{"compound": "HfNb2Mo8 intermetallic", "space_group": "C2/m, no. 12", "system": "Pb replacing Nb (Pb_Nb), 25% Pb doping", "method": "r2SCAN", "density of states within about 0.4 eV of the Fermi level [states/eV per atom]": 0.622}
{"compound": "Ca2InGaN2", "space_group": "P4mm", "system": "Cd substituting for Ga, 1 in 4", "method": "HSE12s", "remark": "doubtful", "density of states within about 0.4 eV of the Fermi level [states/eV per atom]": 0.151}